Simulation summary

Formula & Symmetry & Case & Functional & Remark & Result \\
\hline
Sn2S3 & - & Sb substituting for S (2-fold site) in a sheet, 1 in 18 & HSE06 & doubtful & work function 4.97 eV \\
Nb6PtW & I4/mmm & neutral Nb-on-Pt antisite (Nb(Pt)), 32-atom cell & WC & - & density of states within about 0.4 eV of the Fermi level 0.839 states/eV per atom \\
Ga2RhRu & P4/mmm & substitutional Au on the Rh site (Au(Rh)), 1 in 8 & r2SCAN & - & density of states within about 0.4 eV of the Fermi level 0.300 states/eV per atom \\
CaNi3Sb2 & C2/m & (100) surface, 7.1 Å film & LDA & doubtful: it includes the strain energy of another functional's geometry & surface energy 1.30 J/m² \\
NbTe2 & P63/mmc & sheet, 2 layers & rev-vdW-DF2 & - & density of states within about 0.2 eV of the Fermi level 0.849 states/eV per atom \\
Cu2HgS4Si & I-42m & (100) surface, 5.4 Å film & HSE06 & - & calculated smallest direct gap 1.794 eV \\
orthorhombic BeSiN2 & Pna21 & Cu substituting for Si, 1 in 8 & LDA & doubtful: it includes the strain energy of another functional's geometry & substitution energy 7.96 eV \\
Al4AsInPSb3 & Cm & - & PET-MAD-S 1.6+D3(BJ) (machine-learned potential) & - & longitudinal speed of sound in a polycrystal 4.795 km/s; transverse speed of sound in a polycrystal 2.675 km/s; elastic Debye temperature 297.3 K \\
AuIr2Ti2 & P4/mbm & - & HSE06 & - & density of states within about 0.4 eV of the Fermi level 0.429 states/eV per atom \\
Au2Cu3In & P-62m & (10-10) surface, 12.7 Å film & HSE06 & doubtful: the cells may differ in a second way, such as a distortion that only some of them made, so their differences needn't come from the stated change & density of states within about 0.2 eV of the Fermi level 0.252 states/eV per atom \\
Cd3Hg2S5 & Imm2 & - & PBEsol & - & volume 25.1 Å³ per atom \\
AgAuCaPd & I-4m2 & (100) surface, 8.3 Å film & HSE06 & - & work function 3.21 eV \\